DFT results

VTiZrO6 (space group P2/c)
functional: r2SCAN+U
remark: the magnetic order is undecided
maximum local magnetic moment: 0.80 Bohr magnetons
μ0M: 0.12 T
energy by which FM order is favored over the best competing order: 0.0 meV per magnetic atom

ScIr3B2 (space group P6/mmm)
functional: DFT-r2SCAN
density ρ: 13.85 g/cc
formation energy ΔEcp relative to the most competing phases: 57 meV/atom
cohesive energy: 6.98 eV atom⁻¹
DOS(EF): 0.15 per eV per atom

RuBi2O5 (space group C2/c)
functional: r2SCAN+rVV10
magnetic moment: 0.0 μB/atom

PtSrSe2 (space group P21/c)
functional: DFT-r2SCAN
formation enthalpy: -1.3 eV atom⁻¹

CuAgF4 (space group P21)
functional: DFT-r2SCAN
magnetic moment: 0.0 μB/atom

FeMn6 (space group C2/m)
functional: DFT-r2SCAN
magnetic moment: 0.0 μB/atom

MgCrC2O6 (space group P-1)
functional: r2SCAN+U+rVV10
formation enthalpy: -2.0 eV atom⁻¹

MoTa2N (space group Pmma)
functional: DFT-r2SCAN
density ρ: 14.16 g/cc
formation energy ΔEcp relative to the most competing phases: 104 meV/atom
cohesive energy: 7.28 eV atom⁻¹
DOS(EF): 0.40 per eV per atom

MgInAlSiS6 (space group P31)
functional: DFT-r2SCAN
bulk modulus B0: 31 GPa

K8SrCdW4ReO24As (space group P1)
functional: DFT-r2SCAN
shear modulus: 12 GPa
Young's modulus: 31 GPa

Ga2Ge2Te(105) slab (space group I41/amd)
functional: DFT-r2SCAN
workfunction: 4.6 eV

Si2Te (space group Cmcm)
functional: r2SCAN+rVV10
magnetic moment: 0.0 μB/atom

GaFeHfH (space group P4/nmm)
functional: DFT-PBEsol
shear modulus: 40 GPa
Young's modulus: 111 GPa

Sr2ZnO6Se (space group I4/mcm)
functional: DFT-r2SCAN
atomic volume: 14 Å3/atom

HfSn2O6 (space group P21/c)
functional: r2SCAN+rVV10
formation enthalpy: -2.6 eV atom⁻¹

WCr2O6 (space group Pbcn)
functional: r2SCAN+U
bulk modulus B0: 191 GPa

Pt3Zr5C (space group P63/mcm)
functional: DFT-r2SCAN
magnetic moment: 0.0 μB/atom

AgBaP2 (space group C2/m)
functional: the learned potential PET-MAD, at its own relaxed structure and not DFT's
V0 (MLIP-relaxed structure): 23.05 Å3/atom
E_f (MLIP energies, MLIP-relaxed geometries): -0.683 eV atom⁻¹
energy relative to competing phases from a machine-learning potential at its own optimized geometries: 82 meV/atom

CuLa4O7(001) slab (space group C2/m)
functional: DFT-r2SCAN
remark: may be polar
γ_surf: 1.0 J/m2

FeScGaAlN4 (space group P3m1)
functional: DFT-r2SCAN
maximum local magnetic moment: 3.27 Bohr magnetons
energy by which FM order is favored over the best competing order: -545 meV per magnetic atom

FeGeS2 (space group P-4)
functional: r2SCAN+rVV10
formation enthalpy: -0.4 eV atom⁻¹

LiSiBO4 (space group Pc)
functional: DD-r2SCANH
DD-r2SCANH minimum direct gap minus fundamental gap: 0.14 eV

Bi5Sn3Tb (space group P4/nmm)
functional: r2SCAN+rVV10
remark: 4f moments left out
magnetic moment: 0.0 μB/atom

CdMn3Ti2O8 (space group Imm2)
functional: r2SCAN+U
atomic volume: 12 Å3/atom

BiMnO4B (space group Pnma)
functional: r2SCAN+U
density ρ: 6.04 g/cc
formation energy ΔEcp relative to the most competing phases: 27 meV/atom

ReSi18N30H11 (space group P1)
functional: DFT-r2SCAN
bulk modulus B0: 103 GPa

Ca3Ru (space group P-3m1)
functional: DFT-r2SCAN
density ρ: 2.57 g/cc
formation energy ΔEcp relative to the most competing phases: 36 meV/atom
cohesive energy: 3.10 eV atom⁻¹
DOS(EF): 0.94 per eV per atom

Pd3Ca2Ge (space group R-3m)
functional: DFT-r2SCAN
atomic volume: 19 Å3/atom

MnLaBaF7 (space group P21/c)
functional: PET-OMat, harmonic, on a structure that the potential relaxed and DFT didn't
frequency of the softest zone-centre optic mode with a machine-learning interatomic potential (negative when imaginary): 26 cm⁻¹
highest zone-centre mode wavenumber from an ML force field neglecting LO/TO splitting: 422 cm⁻¹
MLIP-predicted frequency of the softest cell-doubling mode (negative for an unstable mode): 25 cm⁻¹
frequency of the most unstable phonon mode with a machine-learned interatomic potential (negative, or 0 if all modes are stable): 0 cm⁻¹
maximum phonon frequency (machine-learning potential): 440 cm⁻¹
mean phonon frequency ⟨ω⟩ (MLIP): 207 cm⁻¹

CoHoB5O10 (space group P21/c)
functional: r2SCAN+U
shear modulus: 65 GPa
Young's modulus: 171 GPa

IrNi2LiO6 (space group R3)
functional: DFT-r2SCAN
maximum local magnetic moment: 1.24 Bohr magnetons
μ0M: 0.00 T
magnitude of the spin polarisation of the Fermi-level density of states: 100 %

rock-salt cobalt monoxide, transition: Néel
functional: r2SCAN+U linear response, Monte Carlo
linear-response Néel temperature TN: 298 K
measured: Néel temperature 291 K (cubic)